Calculated properties

crystal  space group  system  theory  work function φ [eV]  measured
BaIr2Ga4Ge  I4/mcm  (001) surface  DFT-r2SCAN  2.57  -
trigonal Ti6NbV7S26  P-3  (0001) facet  DFT-r2SCAN  5.48  -
orthorhombic RuB2  -  (110) facet  DFT-r2SCAN  5.31  -
rhombohedral CrB2  R-3m  (11-23) facet  DFT-r2SCAN  3.80  CrB2 (P6/mmm): work function = 3.18 eV (extrapolated to 0 K from linear high-temperature dependence)
Th2U2Hf5P10  P-1  (010) surface  DFT-r2SCAN  4.03  -
MnFeAl3Si  Amm2  (010) surface  DFT-r2SCAN  4.30  -
RhIrP  P4/nmm  (210) surface  DFT-r2SCAN  4.73  -
cubic MgWRuOs  F-43m  (110) facet  DFT-r2SCAN  4.52  -
monoclinic La3CoC4  C2/m  (001) facet, no spin  r2SCAN+rVV10  2.41  -
orthorhombic Mn4FeCo3  Immm  (015) facet  DFT-r2SCAN  3.82  -
tetragonal Pd3Pb3Bi4  I4/m  (107) facet  r2SCAN+rVV10  4.18  -
orthorhombic TiW2B4  Pmma  (110) facet  DFT-r2SCAN  4.56  -
tetragonal Pt8Pb  I4/mmm  (100) facet  DFT-r2SCAN  4.98  -
rhombohedral Mg2Ni3Cu  R-3m  (11-20) facet, no spin  DFT-r2SCAN  4.13  -
cubic FeIr2Be  Fm-3m  (331) facet  DFT-r2SCAN  4.96  -
Ca3Au  Pnma  (021) surface  DFT-r2SCAN  2.85  -
monoclinic TiVSb4  P2/m  (101) facet  DFT-r2SCAN  4.77  -
LiLa2S3  P-3m1  (0001) surface  DFT-r2SCAN  3.07  -
tetragonal SrRh2Bi2  P4/nmm  (100) facet  r2SCAN+rVV10  3.79  -
orthorhombic Sr2Ga3Ge  Fmmm  (010) facet  DFT-r2SCAN  2.22  -
hexagonal Sc2RuAl3  P63/mmc  (21-30) facet  DFT-r2SCAN  3.79  -
orthorhombic TaRuSi  Pnma  (013) facet  DFT-r2SCAN  4.48  -
tetragonal Pd2AuTl  P4/mmm  (101) facet  DFT-r2SCAN  4.45  -
orthorhombic VNiB3  Cmcm  (131) facet  DFT-r2SCAN  4.85  -
cubic LiPt2Be  Fm-3m  (210) facet  DFT-r2SCAN  3.97  -
cubic Mg3GeN  Pm-3m  (111) facet  DFT-r2SCAN  4.25  -
orthorhombic Cu2SiSe3  Imm2  (010) facet  DFT-r2SCAN  4.53  -
trigonal Co3Be2Al  P-3m1  (10-12) facet, no spin  DFT-r2SCAN  4.86  -
orthorhombic LaNi4Ru  Cmmm  (100) facet  DFT-r2SCAN  3.90  -
orthorhombic NbPt  Pmmn  (001) facet  DFT-r2SCAN  3.75  -
tetragonal LaCdSb2  P4/nmm  (103) facet  r2SCAN+rVV10  3.79  -
orthorhombic Th2MoTc2CoSi4  Ibam  (123) facet  DFT-r2SCAN  4.00  -